First-principles data

Cu13Au2 in P-1, triclinic, Li-on-Au substitution, 1 in 4
functional: GGA-PBEsol
DOS near EF (about ±0.4 eV): 0.297 states/eV per atom

Zn4PdCa2Si3 in P-4m2, tetragonal, In-on-Zn substitution (site 1 of 3), 1 in 12
functional: GGA-PBEsol
remark: doubtful: it relaxed to a cell whose proportions differ from the given one's by over 8%
DOS near EF (about ±0.4 eV): 0.304 states/eV per atom

Pd2Au3In8 in Cmmm
functional: GGA-PBEsol
DOS near EF (about ±0.4 eV): 0.354 states/eV per atom

SmSF in P4/nmm, neutral Sm vacancy, 24-atom cell
functional: GGA-PBEsol
DOS near EF (about ±0.4 eV): 2.173 states/eV per atom
spin polarization ratio near the Fermi energy: 85.20 %
total magnetization of the cell: 32.56 Bohr magnetons
largest atomic spin magnetic moment: 5.072 Bohr magnetons

PtIrZr2Si2 in Pmn21, orthorhombic, neutral Zr antisite on the Ir site, 24-atom cell
functional: rMS-RPBEl
DOS near EF (about ±0.4 eV): 0.480 states/eV per atom

Zn5Ba in Cmcm, orthorhombic
functional: r2SCAN+D4
DOS near EF (about ±0.4 eV): 0.374 states/eV per atom

NbTi5HfN7 in Imm2, orthorhombic, Mo-on-Ti substitution (site 5 of 5), 20% Mo
functional: HSE06
DOS near EF (about ±0.4 eV): 0.258 states/eV per atom

Cu11CaSi in P-1, triclinic
functional: optPBE-vdW
DOS near EF (about ±0.4 eV): 0.316 states/eV per atom

BiPd2Ba5 in Fmmm, orthorhombic
functional: r2SCAN+SOC
DOS near EF (about ±0.4 eV): 0.806 states/eV per atom

BiSnAu3In4 in P3m1, trigonal, Ge-on-In substitution (site 4 of 4), 1 in 16
functional: rev-vdW-DF2
DOS near EF (about ±0.4 eV): 0.362 states/eV per atom

Pb3Cu2Ti3 in P-62m, hexagonal
functional: HISS
DOS near EF (about ±0.4 eV): 0.439 states/eV per atom

KLi6IrO6 in R-3m, neutral O interstitial, 28-atom cell
functional: r2SCAN+D3(BJ)-ATM
DOS near EF (about ±0.4 eV): 0.168 states/eV per atom
spin polarization ratio near the Fermi energy: -93.93 %
total magnetization of the cell: 4 Bohr magnetons
largest atomic spin magnetic moment: 1.081 Bohr magnetons

Ni5Pd3B4 in Cm
functional: HSE06
DOS near EF (about ±0.4 eV): 0.287 states/eV per atom

cubic PdSe2
functional: AM05
DOS near EF (about ±0.4 eV): 0.570 states/eV per atom

VTi2Hf2Se10 in C2/m, monoclinic
functional: r2SCAN+D3(BJ)-ATM
DOS near EF (about ±0.4 eV): 0.293 states/eV per atom
spin polarization ratio near the Fermi energy: 51.52 %
largest atomic spin magnetic moment: 1.467 Bohr magnetons

GaYGe in P3m1, trigonal, neutral Ga antisite on the Ge site, 24-atom cell
functional: r²SCAN
DOS near EF (about ±0.4 eV): 0.188 states/eV per atom

gamma-AlTi in P4/mmm, tetragonal, As-on-Al substitution, 4.17% As
functional: HSE06
DOS near EF (about ±0.4 eV): 0.553 states/eV per atom

PtRu6Ta5 in C2/m, monoclinic
functional: GGA-PBEsol
remark: doubtful: it relaxed to a cell whose proportions differ from the given one's by over 8%
DOS near EF (about ±0.4 eV): 0.619 states/eV per atom

Cu3Au-type Pt3Cr, Sb-on-Cr substitution, 1 in 8
functional: r2SCAN+rVV10
DOS near EF (about ±0.4 eV): 1.032 states/eV per atom
spin polarization ratio near the Fermi energy: 49.69 %
largest atomic spin magnetic moment: 3.235 Bohr magnetons

Pd3Fe in P63/mmc, hexagonal, Mo-on-Fe substitution, 1 in 6
functional: GGA-PBEsol
DOS near EF (about ±0.4 eV): 0.886 states/eV per atom
spin polarization ratio near the Fermi energy: -36.71 %
total magnetization of the cell: 20.86 Bohr magnetons
largest atomic spin magnetic moment: 3.332 Bohr magnetons

Au3Pd9La6SiSb11 in C222, orthorhombic
functional: r²SCAN
DOS near EF (about ±0.4 eV): 0.356 states/eV per atom

Fe4TaHf in P-3m1, trigonal
functional: GGA-PBEsol
remark: doubtful
DOS near EF (about ±0.4 eV): 1.188 states/eV per atom
spin polarization ratio near the Fermi energy: -10.46 %
largest atomic spin magnetic moment: 1.351 Bohr magnetons

Hf2GeN in P63/mmc, hexagonal, O-on-N substitution, 1 in 8
functional: AM05
DOS near EF (about ±0.4 eV): 0.412 states/eV per atom

TiAl3-type InPd3 in I4/mmm, tetragonal, Er-on-Pd substitution (site 1 of 2), 1 in 24
functional: GGA-PBEsol
DOS near EF (about ±0.4 eV): 0.573 states/eV per atom
spin polarization ratio near the Fermi energy: -23.32 %
total magnetization of the cell: 2.696 Bohr magnetons
largest atomic spin magnetic moment: 2.658 Bohr magnetons